MnCo2 (0001) surface (P-3m1, trigonal), 11.9 Å film by WC (remark: doubtful: it includes the strain energy of another functional's geometry) => surface energy σ 2.54 J m-2
tungsten diphosphide (100) surface (C2/m, monoclinic), 7.4 Å film by PET-OMAD-S (machine-learned potential) => surface energy σ 1.73 J m-2
CdZn5O6 (P3m1), S substituting for O (site 4 of 6), 1 in 24 by SevenNet-0 (machine-learned potential) => substitutional energy 2.02 eV
Au, (111) film, about 9 Å thick by DFT-PBE => work function φ 4.99 eV
HfZrC (100) surface (Pmn21, orthorhombic), 8.3 Å film by PET-OMat-S (machine-learned potential) => surface energy σ 2.29 J m-2
orthorhombic perovskite strontium hafnate (001) surface (Pnma, orthorhombic), 8.6 Å film by DFT (r2SCAN) => average nearest-neighbor distance 2.107 Å, geometric slab thickness excluding atomic radii 7.611 Å, minimum interatomic distance 1.922 Å
ordered W0.75Mo0.25Se2 (Pmm2, orthorhombic), neutral V_W (site 3 of 3), 24-atom cell, from the pure elements by PET-OMat-S (machine-learned potential) (remark: doubtful: it includes the strain energy of another functional's geometry) => defect formation energy 4.15 eV
B2 MnZn (Pm-3m), Al substituting for Zn, 1 in 16 by MACE-MPA-0 (machine-learned potential) => substitutional energy -0.55 eV
lanthanum aluminum germanide (110) surface (I41md, tetragonal), 7.7 Å film by DFT (LDA) (remark: doubtful: it includes the strain energy of another functional's geometry) => surface energy σ 1.19 J m-2
NbNi3 (Pmmn, orthorhombic), Mo_Nb, 1 in 8 by optB88-vdW (remark: doubtful: it includes the strain energy of another functional's geometry) => substitutional energy 0.85 eV
TiWN2 (11-20) surface (P-6m2, hexagonal), 4.3 Å film by DFT-PBEsol => surface energy σ 3.21 J m-2
Al3In2As3Sb2 (Cm, monoclinic) by DFT-PBEsol => avg. distance from In to its 4 NNs 2.659 Å, avg. distance from Al to its 4 NNs 2.578 Å
ordered Mg0.5Zn0.5O (11-20) surface (R-3m, rhombohedral), 6.0 Å film by DFT-PBEsol => average nearest-neighbor distance 2.002 Å, geometric slab thickness excluding atomic radii 4.437 Å, minimum interatomic distance 1.990 Å
ordered Sn0.5Ge0.5N (Ima2, orthorhombic), Al_Sn, 1 in 8 by MACE-MPA-0+D3(BJ) (machine-learned potential) => substitutional energy -1.28 eV
nickel monosilicide (100) surface (Pmmn, orthorhombic), 17.7 Å film by r2SCAN+rVV10 => work function φ 4.94 eV [measured: NiSi (Pnma): work function 4.84 eV]
Ge5Si (Cm), P substituting for Si, under +1.5% of biaxial strain in the (11-20) plane ({110} on the underlying cubic axes), 1 in 4 by DFT (LDA) (remark: doubtful: it includes the strain energy of another functional's geometry) => substitutional energy 0.23 eV
ferric chloride, Zr_Fe in a sheet, 1 in 8 by hybrid DFT (HSE06) => electron affinity (EA) 5.93 eV
MgCdSSe (P3m1, trigonal) by DFT (LDA) => cell volume per atom 24.9 A^3/atom
Heusler LiPd2Ga (110) surface (Fm-3m, cubic), 10.5 Å film by DFT (LDA) (remark: doubtful: it includes the strain energy of another functional's geometry) => surface energy σ 1.47 J m-2
LiVF3 (R3c, rhombohedral) by PBEsol+U => net spin moment 0.60 μB/atom
ordered Hf0.25Ti0.75O2 (C222, orthorhombic) by DFT-PBE => unit-cell parameter a 5.441 Å, cell parameter along the b axis 9.978 Å, cell length c 5.446 Å, crystallographic density D_x 5.055 g cm⁻³, average nearest-neighbor distance 1.955 Å, avg. distance from Ti to its 6 NNs 1.978 Å
TaSnTe4 (P2/m, monoclinic), 2D form, 1 layer by DFT (r2SCAN) (remark: doubtful) => average DOS within approximately ±0.2 eV of the Fermi level 0.307 states/eV per atom
FeNiB (010) surface (Ima2, orthorhombic), 10.0 Å film by DFT-PBEsol => work function φ 4.04 eV
aluminum selenide (Cc, monoclinic), I_Se (site 1 of 3), 1 in 18 by PBEsol+D3(BJ) (remark: doubtful: it includes the strain energy of another functional's geometry) => substitutional energy 1.32 eV